Simulation summary

Si(100)-(2×1), with one OH and one H on each dimer, and every OH on the same side of the row versus amorphous SiO2 with 4.1 OH per nm², initial uptake of Mo(CO)6 with no inhibitor, precursor at 10 Pa / transition-state theory on r²SCAN+rVV10 (no better than guessing on published processes) (remark: this method missed its lab check on sticking probabilities; first steps on ideal surfaces, not a film's selectivity; one patch of a glass that a learned potential made; the slab has a lower form; this approach missed its lab check on selectivity) / log10 of the uptake rate on hydroxylated Si over that on SiO2 (150 °C): -5.3 / log10 of the uptake rate on hydroxylated Si over that on SiO2 (250 °C): -4.2 / log10 of the uptake rate on hydroxylated Si over that on SiO2 (350 °C): -3.5